BEEF-vdW predicts that Cs2PbGeSb2 (space group Cm) (remark: doubtful: it includes the strain energy of another functional's geometry) has an energy of mixing ΔE_mix (reference states: CsGeSb and CsPbSb, both in space group P63mc) of 14.21 meV atom⁻¹.